Simulation summary

We ran r2SCAN on HSE06 geometries on the Ti_Al defect in wurtzite AlN (charge -1, spin 1, about C3v symmetry, nucleus: N with 3 Al at 1.84 Å and 1 Ti at 2.22 Å, 2.22 Å from the atom with the most spin) (remark: in a test radical the isotropic part was over 25% off the all-electron value) and found that its a_iso(¹⁴N) is -1.33 MHz and its ¹⁴N anisotropic hyperfine constant b (A∥ = a + 2b) is -0.29 MHz.